DFT results

- alpha-quartz SiO₂ (P3₂21), complex of H at an interstitial site and a Hf dopant on a Si site, charge -1, C1 symmetry, atom: the defect's H, with 1 Si, 1 Hf and 1 O as neighbours: r²SCAN on-site IFC along the stiffest principal axis (rest of the lattice fixed) 9.96 eV/Å², on-site IFC (intermediate axis, other atoms fixed) 6.65 eV/Å², smallest eigenvalue of the on-site force-constant matrix with all other atoms held fixed 3.56 eV/Å², harmonic zero-point energy difference (H minus D) 71 meV
- c-Si, complex of O at an interstitial site and a substitutional B dopant, charge -1, C1 but nearly Cs symmetry, atom: the defect's O, with 2 Si as neighbours: r²SCAN on-site IFC along the stiffest principal axis (rest of the lattice fixed) 63.6 eV/Å², on-site IFC (intermediate axis, other atoms fixed) 1.42 eV/Å², smallest eigenvalue of the on-site force-constant matrix with all other atoms held fixed 0.91 eV/Å²